Calculated properties

Within PBEsol, Ge<sub>3</sub>C (space group Imm2, no. 44) is found to have a theoretical Vickers hardness (H<sub>v</sub>, empirical model) of 10.18 GPa, a speed of sound (longitudinal, polycrystalline) of 5.822 km/s, a transverse sound velocity v<sub>t</sub> of the polycrystalline aggregate of 3.455 km/s and a Debye temperature (elastic) of 443.9 K.